Calculated properties

Compound; Case; Theory; Remark; Pseudocubic lattice parameter, shortest axis [Å]; Intermediate pseudocubic lattice constant [Å]; Long-axis lattice parameter of the pseudocubic cell [Å]
polar orthorhombic (Pca21) Hf0.5Zr0.5O2 with Ga on 6.25% of the cation sites and compensating vacancies on 1.56% of the O sites; clamped to the polar phase's (111) plane at +1% biaxial strain, in its own lowest orientation, one quasi-random Hf15Zr15Ga2O63 cell; DFT (LDA); not checked against measurements; 4.999; 5.021; 5.211
titanium-doped o-HfO2 (Pbcn), dopant content 6.25% of cation sites; in-plane lattice fixed to the polar phase's (001) plane at -1% biaxial strain, most stable orientation of this phase, one Hf30Ti2O64 special quasirandom structure; DFT-PBEsol; not checked against measurements; 4.949; 5.167; 5.653
monoclinic (P21/c) Hf0.5Zr0.5O2 with Al on 6.25% of the cation sites and Ta on 6.25% of the cation sites; stress-free, one quasi-random Hf14Zr14Al2Ta2O64 cell; DFT (LDA); not checked against measurements; 5.040; 5.109; 5.227
monoclinic (P21/c) HfO2 with Gd on 6.25% of the cation sites, Ce on 3.12% of the cation sites and compensating vacancies on 1.56% of the O sites; stress-free, one quasi-random Hf29Gd2CeO63 cell; DFT-PBEsol; not checked against measurements; 5.130; 5.203; 5.290
monoclinic ZrO2 (P21/c) with compensating vacancies on 3.12% of the O sites and 12.5 cat.% La successively filling adjacent cation planes perpendicular to the b axis of the polar phase; fully relaxed Zr28La4O62 supercell; DFT-PBEsol; not checked against measurements; 5.204; 5.236; 5.330
Y-substituted m-phase HfO2 (P21/c) with an Y cation fraction of 12.5% and a compensating O-vacancy fraction of 3.12%; in-plane lattice fixed to the polar phase's (001) plane at 0% biaxial strain, most stable orientation of this phase, one Hf28Y4O62 special quasirandom structure; DFT (r2SCAN); not checked against measurements; 5.069; 5.261; 5.317
polar orthorhombic (Pca21) ZrO2 with Gd on 6.25% of the cation sites and compensating vacancies on 1.56% of the O sites; clamped to the polar phase's (111) plane at -1% biaxial strain, in its own lowest orientation, one quasi-random Zr30Gd2O63 cell; DFT (LDA); not checked against measurements; 5.035; 5.069; 5.182
P21/c monoclinic phase of Hf0.5Zr0.5O2 with Sn dopants occupying 6.25% of cation sites; in-plane lattice fixed to the polar phase's (001) plane at +2% biaxial strain, most stable orientation of this phase, one Hf15Zr15Sn2O64 special quasirandom structure; r2SCAN+rVV10; not checked against measurements; 5.130; 5.137; 5.360
scandium-doped ZrO2, antipolar orthorhombic phase (Pbca), 6.25% of cation sites doped, 1.56% of oxygen sites vacant as compensation; in-plane lattice fixed to the polar phase's (001) plane at -1% biaxial strain, most stable orientation of this phase, one Zr30Sc2O63 special quasirandom structure; r2SCAN+rVV10; not checked against measurements; 5.009; 5.118; 5.208
monoclinic (P21/c) ZrO2 with La on 6.25% of the cation sites, Gd on 6.25% of the cation sites and compensating vacancies on 3.12% of the O sites; stress-free, one quasi-random Zr28La2Gd2O62 cell; DFT-PBEsol; not checked against measurements; 5.183; 5.245; 5.321
monoclinic (P21/c) HfO2 with Al on 6.25% of cation sites and F on 3.12% of anion sites; zero stress, one Hf30Al2O62F2 special quasirandom structure (SQS); r2SCAN+rVV10; not checked against measurements; 5.085; 5.131; 5.286
Al,Si-codoped m-HfO2 (P21/c), 12.5% Al and 6.25% Si per cation site, compensating V_O on 3.12% of O sites; zero stress, one Hf26Al4Si2O62 special quasirandom structure (SQS); DFT-PBEsol; not checked against measurements; 5.065; 5.071; 5.286
t-phase Hf0.5Zr0.5O2 (P42/nmc) with 12.5% Y (cation-site basis) and 3.12% compensating O vacancies (O-site basis); in-plane lattice fixed to the polar phase's (111) plane at +2% biaxial strain, most stable orientation of this phase, one Hf14Zr14Y4O62 special quasirandom structure; DFT (LDA); "not checked against measurements; the tetragonal cell is distorted, and is tetragonal only on average"; 5.092; 5.104; 5.138
t-phase Hf0.5Zr0.5O2 (P42/nmc) with 6.25% Al (cation-site basis) and 1.56% compensating O vacancies (O-site basis); in-plane lattice fixed to the polar phase's (001) plane at 0% biaxial strain, most stable orientation of this phase, one Hf15Zr15Al2O63 special quasirandom structure; r2SCAN+rVV10; "not checked against measurements; the tetragonal cell is distorted, and is tetragonal only on average"; 5.019; 5.062; 5.240
t-phase (P42/nmc) HfO2 containing 6.25 at.% Al on a cation basis and compensating V_O on 1.56% of the O sites, with Al successively filling adjacent cation planes parallel to (001) of the polar phase; fully relaxed Hf30Al2O63 supercell; DFT-PBEsol; "not checked against measurements; the tetragonal cell is distorted, and is tetragonal only on average"; 5.042; 5.065; 5.147
gallium-doped Hf0.5Zr0.5O2, antipolar orthorhombic phase (Pbca), 12.5% of cation sites doped, 3.12% of oxygen sites vacant as compensation; zero stress, one Hf14Zr14Ga4O62 special quasirandom structure (SQS); DFT (r2SCAN); not checked against measurements; 5.012; 5.063; 5.205
non-polar orthorhombic (Pbcn) HfO2 with Bi on 12.5% of the cation sites and compensating vacancies on 3.12% of the O sites; stress-free, one quasi-random Hf28Bi4O62 cell; DFT-PBEsol; not checked against measurements; 4.966; 5.229; 5.704
Mg-substituted m-phase HfO2 (P21/c) with a Mg cation fraction of 6.25% and a compensating O-vacancy fraction of 3.12%; zero stress, one Hf30Mg2O62 special quasirandom structure (SQS); DFT (LDA); not checked against measurements; 5.059; 5.108; 5.222
monoclinic (P21/c) HfO2 with Nb on 6.25% of cation sites and N on 3.12% of anion sites; zero stress, one Hf30Nb2O62N2 special quasirandom structure (SQS); r2SCAN+rVV10; not checked against measurements; 5.084; 5.172; 5.267
t-phase Hf0.5Zr0.5O2 (P42/nmc) with 6.25% Y (cation-site basis) and 1.56% compensating O vacancies (O-site basis); in-plane lattice fixed to the polar phase's (001) plane at 0% biaxial strain, most stable orientation of this phase, one Hf15Zr15Y2O63 special quasirandom structure; DFT (r2SCAN); "not checked against measurements; the tetragonal cell is distorted, and is tetragonal only on average"; 5.067; 5.113; 5.278
monoclinic HfO2 (P21/c) alloyed with Gd and Nb at 3.12% and 3.12% of the metal sites, respectively; zero stress, one Hf30GdNbO64 special quasirandom structure (SQS); DFT (LDA); not checked against measurements; 5.056; 5.150; 5.217
ZrO2 + 6.25 at.% Si (cation basis), orthorhombic Pbca, antipolar; in-plane lattice fixed to the polar phase's (001) plane at +3% biaxial strain, most stable orientation of this phase, one Zr30Si2O64 special quasirandom structure; DFT-PBEsol; not checked against measurements; 4.884; 5.189; 5.449
t-phase ZrO2 (P42/nmc) with 6.25% In (cation-site basis) and 1.56% compensating O vacancies (O-site basis); in-plane lattice fixed to the polar phase's (001) plane at -2% biaxial strain, most stable orientation of this phase, one Zr30In2O63 special quasirandom structure; DFT (r2SCAN); not checked against measurements; 4.978; 5.138; 5.180
tetragonal (P42/nmc) HfO2 with Yb on 6.25% of the cation sites and compensating vacancies on 1.56% of the O sites; stress-free, one quasi-random Hf30Yb2O63 cell; r2SCAN+rVV10; not checked against measurements; 5.061; 5.066; 5.150
antipolar orthorhombic (Pbca) HfO2 with Ce on 18.8% of the cation sites; stress-free, one quasi-random Hf26Ce6O64 cell; DFT (LDA); -; 5.051; 5.085; 5.224
tetragonal (P42/nmc) HfO2 with Ba on 6.25% of the cation sites and compensating vacancies on 3.12% of the O sites; clamped to the polar phase's (001) plane at +2% biaxial strain, in its own lowest orientation, one quasi-random Hf30Ba2O62 cell; DFT (LDA); "not checked against measurements; the tetragonal cell is distorted, and is tetragonal only on average"; 4.998; 5.072; 5.330
tetragonal (P42/nmc) HfO2 with Mg on 3.12% of the cation sites and compensating vacancies on 1.56% of the O sites; clamped to the polar phase's (111) plane at -2% biaxial strain, in its own lowest orientation, one quasi-random Hf31MgO63 cell; r2SCAN+rVV10; "not checked against measurements; the tetragonal cell is distorted, and is tetragonal only on average"; 5.050; 5.053; 5.150
La-substituted m-phase HfO2 (P21/c) with a La cation fraction of 6.25% and a compensating O-vacancy fraction of 1.56%; in-plane lattice fixed to the polar phase's (001) plane at +3% biaxial strain, most stable orientation of this phase, one Hf30La2O63 special quasirandom structure; DFT (r2SCAN); not checked against measurements; 5.119; 5.208; 5.439
beryllium-doped Hf0.5Zr0.5O2, antipolar orthorhombic phase (Pbca), 3.12% of cation sites doped, 1.56% of oxygen sites vacant as compensation; zero stress, one Zr16Hf15BeO63 special quasirandom structure (SQS); DFT-PBEsol; not checked against measurements; 4.995; 5.070; 5.241
lanthanum-doped ZrO2, antipolar orthorhombic phase (Pbca), 12.5% of cation sites doped, 3.12% of oxygen sites vacant as compensation; zero stress, one Zr28La4O62 special quasirandom structure (SQS); r2SCAN+rVV10; not checked against measurements; 5.135; 5.190; 5.257
monoclinic ZrO2 (P21/c) alloyed with Ga and Nb at 6.25% and 6.25% of the metal sites, respectively; zero stress, one Zr28Ga2Nb2O64 special quasirandom structure (SQS); DFT-PBEsol; not checked against measurements; 5.105; 5.166; 5.302
Y-substituted m-phase ZrO2 (P21/c) with an Y cation fraction of 6.25% and a compensating O-vacancy fraction of 1.56%; in-plane lattice fixed to the polar phase's (001) plane at 0% biaxial strain, most stable orientation of this phase, one Zr30Y2O63 special quasirandom structure; DFT-PBEsol; not checked against measurements; 5.066; 5.265; 5.313